Simulation summary

At the LAK + Boltzmann transport level, TiN-capped PtSi(010) in the MnP structure, thin cap generated by melt-quench (layer of 43 atoms per nm², mean of 2 samples, 134 Å² surface cell) (remark: the same calculation in r2SCAN missed its lab check on pure metals; a learned potential made the layer; so thin a layer can crystallize, which makes the result depend on the cell) shows a non-specularity 1 − p of electron scattering (0 if specular) of 0.794, a thickness-normalized surface resistivity contribution, Δρ·t per surface, thick film, current-direction average of 22.74 μΩ cm nm, a dρ/d(1/t) per surface in the thick-film limit, J ∥ [100] of 22.86 μΩ cm nm and a dρ/d(1/t) per surface in the thick-film limit, J ∥ [001] of 22.62 μΩ cm nm.
According to r2SCAN + Boltzmann transport, face-centered cubic Rh(111) with one adsorbed Cl atom in each surface cell (100 Å² surface cell) (remark: this method missed its lab check) has a non-specularity 1 − p of electron scattering (0 if specular) of 0.761, a thickness-normalised excess resistivity Δρ·d for one surface of a thick film of 3.95 μΩ cm nm, an effective diffuse-scattering area per defect of 12.7 Å² and a Δ(ρt) relative to the clean surface, per defect per nm² of 0.66 μΩ cm nm.
According to r2SCAN + Boltzmann transport, bcc W(110) with an ordered adlayer of one O atom per primitive surface cell (primitive surface cell) (remark: this method missed its lab check; the layer's order was imposed; the layer has no moiré or disorder to scatter from) has a non-specularity 1 − p of electron scattering (0 if specular) of 0.076, a thickness-normalized surface resistivity contribution, Δρ·t per surface, thick film, current-direction average of 1.11 μΩ cm nm, a dρ/d(1/t) per surface in the thick-film limit, J ∥ [001] of 1.26 μΩ cm nm and a dρ/d(1/t) per surface in the thick-film limit, J ∥ [1-10] of 0.95 μΩ cm nm.
At the LAK + Boltzmann transport level, N-covered bcc Mo(110) (8.0 N/nm², random deposition followed by annealing) (mean of 2 samples, 112 Å² surface cell) (remark: the same calculation in r2SCAN missed its lab check) shows a non-specularity 1 − p of electron scattering (0 if specular) of 0.700, a thickness-normalized surface resistivity contribution, Δρ·t per surface, thick film, current-direction average of 7.62 μΩ cm nm, a dρ/d(1/t) per surface in the thick-film limit, J ∥ [001] of 9.24 μΩ cm nm and a dρ/d(1/t) per surface in the thick-film limit, J ∥ [1-10] of 6.01 μΩ cm nm.
According to LAK + Boltzmann transport, fcc Ir(100) capped with a thin melt-quenched SiOCH layer (layer of 47 atoms per nm², mean of 2 samples, 118 Å² surface cell) (remark: the same calculation in r2SCAN missed its lab check; a learned potential made the layer) has a non-specularity 1 − p of electron scattering (0 if specular) of 0.617 and a thickness-normalised excess resistivity Δρ·d for one surface of a thick film of 4.63 μΩ cm nm.
According to LAK + Boltzmann transport, TiN-capped hcp Ru(0001) with a thin, melt-quenched cap (layer of 43 atoms per nm², mean of 2 samples, 101 Å² surface cell) (remark: the same calculation in r2SCAN missed its lab check; a learned potential made the layer; so thin a layer can crystallize, which makes the result depend on the cell) has a non-specularity 1 − p of electron scattering (0 if specular) of 0.669 and a thickness-normalised excess resistivity Δρ·d for one surface of a thick film of 4.80 μΩ cm nm.
According to LAK + Boltzmann transport, SiC-capped RuAl(110) in the CsCl structure, thin cap generated by melt-quench (layer of 44 atoms per nm², mean of 2 samples, 101 Å² surface cell) (remark: the same calculation in r2SCAN missed its lab check on pure metals; a learned potential made the layer) has a non-specularity 1 − p of electron scattering (0 if specular) of 0.477, a thickness-normalized surface resistivity contribution, Δρ·t per surface, thick film, current-direction average of 5.22 μΩ cm nm, a dρ/d(1/t) per surface in the thick-film limit, J ∥ [001] of 1.84 μΩ cm nm and a dρ/d(1/t) per surface in the thick-film limit, J ∥ [1-10] of 8.62 μΩ cm nm.
According to PBEsol + Boltzmann transport, Al-terminated C15 Al2La(111) with a flat, clean surface (cut with its top layer 1.76 Å above the next (La) layer, primitive surface cell) (remark: the same calculation in r2SCAN missed its lab check on pure metals) has a non-specularity 1 − p of electron scattering (0 if specular) of 0.959, a thickness-normalised excess resistivity Δρ·d for one surface of a thick film of 28.52 μΩ cm nm, a diffuse scattering fraction 1 - p before relaxation (0 for specular scattering) of 0.972 and a resistivity increase due to surface scattering times film thickness, per surface, for thick films with specularity set to zero of 29.75 μΩ cm nm.
According to PBEsol + Boltzmann transport, AuAl2(110) (CaF2 structure) with 1 N_ads per cell (153 Å² surface cell) (remark: the same calculation in r2SCAN missed its lab check on pure metals; the bare face reconstructs in this cell; includes a change of the whole surface's reconstruction) has a non-specularity 1 − p of electron scattering (0 if specular) of 0.654, a thickness-normalized surface resistivity contribution, Δρ·t per surface, thick film, current-direction average of 11.50 μΩ cm nm, a dρ/d(1/t) per surface in the thick-film limit, J ∥ [1-10] of 11.85 μΩ cm nm, a dρ/d(1/t) per surface in the thick-film limit, J ∥ [001] of 11.15 μΩ cm nm, an effective diffuse-scattering area per defect of 56.0 Å² and a Δ(ρt) relative to the clean surface, per defect per nm² of 9.85 μΩ cm nm.
According to PBEsol + Boltzmann transport, hcp Ru(11-20) with a flat, clean surface (primitive surface cell) (remark: the same calculation in r2SCAN missed its lab check) has a non-specularity 1 − p of electron scattering (0 if specular) of 0.633, a thickness-normalized surface resistivity contribution, Δρ·t per surface, thick film, current-direction average of 4.89 μΩ cm nm, a dρ/d(1/t) per surface in the thick-film limit, J ∥ [0001] of 2.70 μΩ cm nm, a dρ/d(1/t) per surface in the thick-film limit, J ∥ [1-100] of 7.09 μΩ cm nm, a diffuse scattering fraction 1 - p before relaxation (0 for specular scattering) of 0.635 and a resistivity increase due to surface scattering times film thickness, per surface, for thick films with specularity set to zero of 7.73 μΩ cm nm.
At the PBEsol + Boltzmann transport level, Si-terminated fluorite CoSi2(111) under a thin melt-quenched Si3N4 layer (layer of 48 atoms per nm², mean of 2 samples, cut with its top layer 0.77 Å above the next (Co) layer, 147 Å² surface cell) (remark: the same calculation in r2SCAN missed its lab check on pure metals; a learned potential made the layer) shows a non-specularity 1 − p of electron scattering (0 if specular) of 0.818 and a thickness-normalised excess resistivity Δρ·d for one surface of a thick film of 15.21 μΩ cm nm.
At the LAK + Boltzmann transport level, C1 (fluorite) CoSi2(100) with Si termination and O coverage of 15.9 × 10¹⁴ atoms cm⁻² (randomly deposited, annealed) (mean of 2 samples, 113 Å² surface cell) (remark: the same calculation in r2SCAN missed its lab check on pure metals; the bare face reconstructs in this cell) shows a non-specularity 1 − p of electron scattering (0 if specular) of 0.774 and a thickness-normalised excess resistivity Δρ·d for one surface of a thick film of 12.60 μΩ cm nm.
At the PBEsol + Boltzmann transport level, Ti-terminated L10 TiAl(110) with a flat, clean surface (primitive surface cell) (remark: the same calculation in r2SCAN missed its lab check on pure metals; a lower electronic state was found but not used) shows a non-specularity 1 − p of electron scattering (0 if specular) of 0.093, a thickness-normalized surface resistivity contribution, Δρ·t per surface, thick film, current-direction average of 1.50 μΩ cm nm, a dρ/d(1/t) per surface in the thick-film limit, J ∥ [1-10] of 1.91 μΩ cm nm, a dρ/d(1/t) per surface in the thick-film limit, J ∥ [001] of 1.09 μΩ cm nm, a diffuse scattering fraction 1 - p before relaxation (0 for specular scattering) of 0.102 and a resistivity increase due to surface scattering times film thickness, per surface, for thick films with specularity set to zero of 16.17 μΩ cm nm.
At the PBEsol + Boltzmann transport level, SiC-capped hcp Ru(11-20) with a thin, melt-quenched cap (layer of 45 atoms per nm², mean of 2 samples, 80 Å² surface cell) (remark: the same calculation in r2SCAN missed its lab check; a learned potential made the layer) shows a non-specularity 1 − p of electron scattering (0 if specular) of 0.842, a thickness-normalized surface resistivity contribution, Δρ·t per surface, thick film, current-direction average of 6.51 μΩ cm nm, a dρ/d(1/t) per surface in the thick-film limit, J ∥ [0001] of 3.49 μΩ cm nm and a dρ/d(1/t) per surface in the thick-film limit, J ∥ [1-100] of 9.54 μΩ cm nm.
According to LAK + Boltzmann transport, fcc Cu(111) with 7.9 F atoms per nm², deposited at random and annealed (mean of 2 samples, 89 Å² surface cell) (remark: the same calculation in r2SCAN missed its lab check) has a non-specularity 1 − p of electron scattering (0 if specular) of 0.575 and a thickness-normalised excess resistivity Δρ·d for one surface of a thick film of 6.75 μΩ cm nm.
At the PBEsol + Boltzmann transport level, Al-terminated θ-CuAl2(110) under a thin melt-quenched SiO2 layer (layer of 39 atoms per nm², mean of 2 samples, cut with its top layer 1.35 Å above the next (Al) layer, termination variant 1, 163 Å² surface cell) (remark: the same calculation in r2SCAN missed its lab check on pure metals; a learned potential made the layer) shows a non-specularity 1 − p of electron scattering (0 if specular) of 0.776, a thickness-normalized surface resistivity contribution, Δρ·t per surface, thick film, current-direction average of 9.69 μΩ cm nm, a dρ/d(1/t) per surface in the thick-film limit, J ∥ [001] of 9.02 μΩ cm nm and a dρ/d(1/t) per surface in the thick-film limit, J ∥ [1-10] of 10.35 μΩ cm nm.
At the r2SCAN + Boltzmann transport level, CsCl-structured IrAl(110) dosed with 15.8 O atoms per nm² at random positions and annealed (mean of 2 samples, 101 Å² surface cell) (remark: this method missed its lab check on pure metals; a wider cell would probably scatter more) shows a non-specularity 1 − p of electron scattering (0 if specular) of 0.497, a thickness-normalized surface resistivity contribution, Δρ·t per surface, thick film, current-direction average of 21.59 μΩ cm nm, a dρ/d(1/t) per surface in the thick-film limit, J ∥ [001] of 15.04 μΩ cm nm and a dρ/d(1/t) per surface in the thick-film limit, J ∥ [1-10] of 27.90 μΩ cm nm.
According to r2SCAN + Boltzmann transport, CsCl-type RhAl(110) under a thin melt-quenched Ta layer (layer of 26 atoms per nm², mean of 2 samples, 100 Å² surface cell) (remark: this method missed its lab check on pure metals; a learned potential made the layer; so thin a layer can crystallize, which makes the result depend on the cell; the samples are probably one ordered structure; a wider cell would probably scatter more) has a non-specularity 1 − p of electron scattering (0 if specular) of 0.452, a thickness-normalized surface resistivity contribution, Δρ·t per surface, thick film, current-direction average of 12.79 μΩ cm nm, a dρ/d(1/t) per surface in the thick-film limit, J ∥ [001] of 14.70 μΩ cm nm and a dρ/d(1/t) per surface in the thick-film limit, J ∥ [1-10] of 10.94 μΩ cm nm.
At the r2SCAN + Boltzmann transport level, fcc Ir(110) with an O coverage of 8.0 atoms/nm², randomly deposited and annealed (mean of 2 samples, 125 Å² surface cell) (remark: this method missed its lab check) shows a non-specularity 1 − p of electron scattering (0 if specular) of 0.574, a thickness-normalized surface resistivity contribution, Δρ·t per surface, thick film, current-direction average of 4.01 μΩ cm nm, a dρ/d(1/t) per surface in the thick-film limit, J ∥ [1-10] of 3.02 μΩ cm nm and a dρ/d(1/t) per surface in the thick-film limit, J ∥ [001] of 5.00 μΩ cm nm.
According to r2SCAN + Boltzmann transport, fcc Al(111) under a monolayer of hexagonal BN (111 Å² surface cell) (remark: this method missed its lab check) has a non-specularity 1 − p of electron scattering (0 if specular) of 0.477 and a thickness-normalised excess resistivity Δρ·d for one surface of a thick film of 4.52 μΩ cm nm.
At the LAK + Boltzmann transport level, C54 TiSi2(001) under a thin melt-quenched Al2O3 layer (layer of 51 atoms per nm², mean of 2 samples, 157 Å² surface cell, with a the shortest axis and c the longest) (remark: the same calculation in r2SCAN missed its lab check on pure metals; a learned potential made the layer; the bare face reconstructs in this cell) shows a non-specularity 1 − p of electron scattering (0 if specular) of 0.552, a thickness-normalized surface resistivity contribution, Δρ·t per surface, thick film, current-direction average of 9.03 μΩ cm nm, a dρ/d(1/t) per surface in the thick-film limit, J ∥ [100] of 9.10 μΩ cm nm and a dρ/d(1/t) per surface in the thick-film limit, J ∥ [010] of 8.97 μΩ cm nm.
At the LAK + Boltzmann transport level, Si-terminated fluorite-type NiSi2(111) with one F adatom per surface cell (cut with its top layer 0.78 Å above the next (Ni) layer, 151 Å² surface cell) (remark: the same calculation in r2SCAN missed its lab check on pure metals) shows a non-specularity 1 − p of electron scattering (0 if specular) of 0.544, a thickness-normalised excess resistivity Δρ·d for one surface of a thick film of 17.04 μΩ cm nm, an effective diffuse-scattering area per defect of 5.1 Å² and a Δ(ρt) relative to the clean surface, per defect per nm² of 1.59 μΩ cm nm.
At the r2SCAN + Boltzmann transport level, Pnma Rh2Si(010) with a flat, clean surface (primitive surface cell) (remark: this method missed its lab check on pure metals) shows a non-specularity 1 − p of electron scattering (0 if specular) of 0.458, a thickness-normalized surface resistivity contribution, Δρ·t per surface, thick film, current-direction average of 10.76 μΩ cm nm, a dρ/d(1/t) per surface in the thick-film limit, J ∥ [100] of 15.42 μΩ cm nm, a dρ/d(1/t) per surface in the thick-film limit, J ∥ [001] of 6.26 μΩ cm nm, a diffuse scattering fraction 1 - p before relaxation (0 for specular scattering) of 0.480 and a resistivity increase due to surface scattering times film thickness, per surface, for thick films with specularity set to zero of 23.51 μΩ cm nm.
According to r2SCAN + Boltzmann transport, CsCl-type ScAl(110) carrying a lone Cl adsorbate in every surface cell (128 Å² surface cell) (remark: this method missed its lab check on pure metals; the bare face reconstructs in this cell) has a non-specularity 1 − p of electron scattering (0 if specular) of 0.145, a thickness-normalized surface resistivity contribution, Δρ·t per surface, thick film, current-direction average of 5.45 μΩ cm nm, a dρ/d(1/t) per surface in the thick-film limit, J ∥ [001] of 3.95 μΩ cm nm, a dρ/d(1/t) per surface in the thick-film limit, J ∥ [1-10] of 6.90 μΩ cm nm, an effective diffuse-scattering area per defect of 13.2 Å² and a Δ(ρt) relative to the clean surface, per defect per nm² of 4.97 μΩ cm nm.
According to r2SCAN + Boltzmann transport, Cu-terminated θ-CuAl2(001) with a flat, clean surface (primitive surface cell) (remark: this method missed its lab check on pure metals) has a non-specularity 1 − p of electron scattering (0 if specular) of 0.192, a thickness-normalised excess resistivity Δρ·d for one surface of a thick film of 3.83 μΩ cm nm, a diffuse scattering fraction 1 - p before relaxation (0 for specular scattering) of 0.184 and a resistivity increase due to surface scattering times film thickness, per surface, for thick films with specularity set to zero of 19.90 μΩ cm nm.
According to LAK + Boltzmann transport, CsCl-structured NiAl(110) dosed with 6.5 N atoms per nm² at random positions and annealed (mean of 2 samples, 93 Å² surface cell) (remark: the same calculation in r2SCAN missed its lab check on pure metals; some of the deposited atoms didn't stay) has a non-specularity 1 − p of electron scattering (0 if specular) of 0.887, a thickness-normalized surface resistivity contribution, Δρ·t per surface, thick film, current-direction average of 12.34 μΩ cm nm, a dρ/d(1/t) per surface in the thick-film limit, J ∥ [001] of 9.18 μΩ cm nm and a dρ/d(1/t) per surface in the thick-film limit, J ∥ [1-10] of 15.50 μΩ cm nm.
At the r2SCAN + Boltzmann transport level, D022 Al3Hf(112) with one adsorbed F atom per cell (116 Å² surface cell) (remark: this method missed its lab check on pure metals) shows a non-specularity 1 − p of electron scattering (0 if specular) of 0.853, a thickness-normalized surface resistivity contribution, Δρ·t per surface, thick film, current-direction average of 22.61 μΩ cm nm, a dρ/d(1/t) per surface in the thick-film limit, J ∥ [11-1] of 27.77 μΩ cm nm, a dρ/d(1/t) per surface in the thick-film limit, J ∥ [1-10] of 17.46 μΩ cm nm, an effective diffuse-scattering area per defect of 17.2 Å² and a Δ(ρt) relative to the clean surface, per defect per nm² of 4.57 μΩ cm nm.
At the LAK + Boltzmann transport level, the clean, flat (0001) facet of R-3m-structured CaSi2 with Si termination (cut with its top layer 0.95 Å above the next (Si) layer, primitive surface cell) (remark: the same calculation in r2SCAN missed its lab check on pure metals) shows a non-specularity 1 − p of electron scattering (0 if specular) of 0.061, a thickness-normalised excess resistivity Δρ·d for one surface of a thick film of 2.50 μΩ cm nm, a diffuse scattering fraction 1 - p before relaxation (0 for specular scattering) of 0.061 and a resistivity increase due to surface scattering times film thickness, per surface, for thick films with specularity set to zero of 41.18 μΩ cm nm.
According to PBEsol+SOC + Boltzmann transport, I4/mmm Pt2Si(112) under a thin melt-quenched TiN layer (layer of 44 atoms per nm², mean of 2 samples, 137 Å² surface cell) (remark: the same calculation in r2SCAN missed its lab check on pure metals; a learned potential made the layer; so thin a layer can crystallize, which makes the result depend on the cell) has a non-specularity 1 − p of electron scattering (0 if specular) of 0.926, a thickness-normalized surface resistivity contribution, Δρ·t per surface, thick film, current-direction average of 28.82 μΩ cm nm, a dρ/d(1/t) per surface in the thick-film limit, J ∥ [11-1] of 26.88 μΩ cm nm and a dρ/d(1/t) per surface in the thick-film limit, J ∥ [1-10] of 30.79 μΩ cm nm.
According to r2SCAN + Boltzmann transport, L12 Al3Zr(111) roughened by a half-monolayer strip of its own atoms between two straight steps (steps about 15.0 Å apart, 174 Å² surface cell) (remark: this method missed its lab check on pure metals) has a non-specularity 1 − p of electron scattering (0 if specular) of 0.631, a thickness-normalized surface resistivity contribution, Δρ·t per surface, thick film, current-direction average of 11.08 μΩ cm nm, a surface-scattering resistivity × thickness per surface of a thick film, for transport along the steps in the [10-1] direction of 9.38 μΩ cm nm and a thick-film resistivity increase times thickness per surface for current along [1-21], perpendicular to the steps of 12.76 μΩ cm nm.
According to LAK + Boltzmann transport, the clean, flat (001) facet of C11b-structured WSi2 with Si termination (cut with its top layer 1.32 Å above the next (Si) layer, primitive surface cell) (remark: the same calculation in r2SCAN missed its lab check on pure metals) has a non-specularity 1 − p of electron scattering (0 if specular) of 0.004, a thickness-normalised excess resistivity Δρ·d for one surface of a thick film of 0.23 μΩ cm nm, a diffuse scattering fraction 1 - p before relaxation (0 for specular scattering) of 0.004 and a resistivity increase due to surface scattering times film thickness, per surface, for thick films with specularity set to zero of 57.15 μΩ cm nm.
According to PBEsol + Boltzmann transport, Si-terminated C54 TiSi2(010) under a thin melt-quenched TiN layer (layer of 44 atoms per nm², mean of 2 samples, cut with its top layer 0.72 Å above the next (Ti) layer, 163 Å² surface cell, with a the shortest axis and c the longest) (remark: the same calculation in r2SCAN missed its lab check on pure metals; a learned potential made the layer; the bare face reconstructs in this cell; so thin a layer can crystallize, which makes the result depend on the cell) has a non-specularity 1 − p of electron scattering (0 if specular) of 0.799, a thickness-normalized surface resistivity contribution, Δρ·t per surface, thick film, current-direction average of 15.49 μΩ cm nm, a dρ/d(1/t) per surface in the thick-film limit, J ∥ [100] of 14.73 μΩ cm nm and a dρ/d(1/t) per surface in the thick-film limit, J ∥ [001] of 16.27 μΩ cm nm.